First-principles data

| compound | symmetry | case | method | speed of sound (shear waves, polycrystal) [km s⁻¹] | elastic-constant Debye temperature T$_D$ [K] |
|---|---|---|---|---|---|
| Zn2STe | R3m | +2.25% biaxial strain in the (0001) plane | PBEsol | 2.311 | 265.3 |
| MgZnO2 | P4/mmm | - | PBEsol | 4.272 | 666.6 |
| B$_6$TaTi$_2$ | R$\bar{3}$m | - | PET-OMAD-S (machine-learned potential) | 5.673 | 904.7 |
| RhCoNiAl3 | P4mm | - | PBEsol | 3.714 | 537.2 |
| Pb4TeSe3 | Pm-3m | - | PBEsol | 1.851 | 198.0 |
| B$_2$NP | P3m1 | +3.6% shear strain between [11-20] and [1-100] | PBEsol | 7.650 | 1219 |
| ordered YSe$_{0.5}$S$_{0.5}$ | P4/mmm | - | PET-OMAD-S (machine-learned potential) | 2.467 | 295.9 |
| C$_4$NbZr$_3$ | Pm$\bar{3}$m | - | PET-OMAD-S (machine-learned potential) | 4.651 | 665.6 |